First-principles data

When the (101) surface of LiBiF4 (space group I41/a) is calculated with r²SCAN+rVV10, the specific surface energy is 0.55 J m-2.

When GeSi7(100) surface (space group P-43m, #215) is calculated with r²SCAN+rVV10, the specific surface energy is 1.70 J m-2.

We ran DFT (r2SCAN) on ZnMn2Se4(311) surface (space group Fd-3m, #227) and found that its specific surface energy is 0.47 J m-2.

As measured, Al2O3 (R-3c) has a mean surface energy of 1 J/m² (from equilibrium with liquid nickel, sessile drop). When α-Al2O3(01-12) surface is calculated with r²SCAN+rVV10, the specific surface energy is 2.17 J m-2.

We ran DFT (r2SCAN) on ErTaC2(10-14) surface (space group R-3m, #166) and found that its specific surface energy is 1.44 J m-2.

We ran DFT (r2SCAN) on Fe4AlSi3(113) surface (space group P4/mmm, #123) (ISPIN = 1) and found that its specific surface energy is 2.73 J m-2.

We ran DFT (r2SCAN) on Mg5CdS6(11-20) surface (space group P31m, #157) and found that its specific surface energy is 0.60 J m-2.

When Ca4Al6O12Te(310) surface (space group I-43m, #217) is calculated with DFT (r2SCAN) (remark: perhaps lowered by a distortion), the specific surface energy is 1.43 J m-2.